DFT results

K2TeCl6 (Fm-3m), at 1 GPa; HSEsol; computed E_g (direct): 3.341 eV
Mo3WSe3S3Te2 (Pm), +3% biaxial strain in the (001) plane; HSE06@PBE; computed E_g (direct): 0.978 eV
Sc2Ge2Se5 (P-3m1); PBE; computed E_g (direct): 0.767 eV
SnGe3Si2N8 (Pm), +0.8% uniaxial strain along [100]; HSE06@PBE; computed E_g (direct): 3.625 eV
Ba2SbTaO6 (Fm-3m); HSEsol; computed E_g (direct): 2.572 eV
gahnite (Al2ZnO4); LDA; computed E_g (direct): 3.973 eV
ZnBe2Cl6 (C222); HSE06@PBE; computed E_g (direct): 6.291 eV
ordered AlP0.5As0.5 (Cm), +1.6% biaxial strain in the (001) plane; rSCAN; computed E_g (direct): 2.106 eV